DFT results

formula & case & functional & shortest Se–O bond length (central atom to ligand) [Å] & longest Se–O distance from the central atom to a ligand [Å] & θ_O-Se-O [°] \\
\hline
gaseous SeO(OH) & name: hydroxooxoselenium & ωB97X-D3(BJ) & 1.621 & 1.778 & 105 \\